Simulation summary

TiNbGaC (P-6m2, No. 187), neutral Ti antisite on the Nb site, 32-atom cell, from the pure elements | SevenNet-l3i5 (machine-learned potential) | ΔEf: -0.5 eV
Hf3TiO8 (P-43m), neutral O interstitial, 24-atom cell, from the pure elements | HSE06 (remark: doubtful: two programs disagree under PBEsol) | ΔEf: 2.5 eV
RbGeO₆I (P312, No. 149), neutral interstitial Rb, 27-atom cell, from the pure elements | LDA (remark: doubtful: it includes the strain energy of another functional's geometry) | ΔEf: -2.3 eV
Ti₅AgAl₄ (P4/mmm, No. 123), neutral Al-site vacancy (site 1 of 2), 40-atom cell, from the pure elements | PBEsol | ΔEf: 2.9 eV
V₇Ru (Im-3m, No. 229), neutral Ru antisite on the vanadium site (next to 8 V), 32-atom cell, Ru-rich | r2SCAN-L (remark: doubtful: it includes the strain energy of another functional's geometry) | ΔEf: -1.5 eV
HfTa₂WSi₂ (Fmm2, No. 42), neutral Hf antisite on the W site, 36-atom cell, from the pure elements | HSE06 (remark: doubtful: it includes the strain energy of another functional's geometry) | ΔEf: -1.1 eV
Ge2SSe (P3m1), neutral Se vacancy (site 3 of 3), 48-atom cell, from the pure elements | MACE-MPA-0 (machine-learned potential) | ΔEf: 1.4 eV
α-NbO₂ (I4₁/a, No. 88), neutral interstitial H atom, 48-atom cell, O-rich | r²SCAN | ΔEf: 0.9 eV